hexagonal Rh3LaB2 (P6/mmm, No. 191) / DFT (r2SCAN) / ρλ figure of merit along the worst transport axis: 21.2 ×10⁻¹⁶ Ω m²
Ti4GeSiC2 (P-6m2) / DFT (r2SCAN) / ρλ figure of merit along the worst transport axis: 20.8 ×10⁻¹⁶ Ω m²
monoclinic Zn3Zr4Y2N3 (C2/c, No. 15) / DFT (r2SCAN) / ρλ figure of merit along the worst transport axis: 69.4 ×10⁻¹⁶ Ω m²
Fr2EuF4 (I4/mmm) / DFT (r2SCAN) / ρλ figure of merit along the worst transport axis: 235 ×10⁻¹⁶ Ω m² / spin polarization P of the electric current: 8 %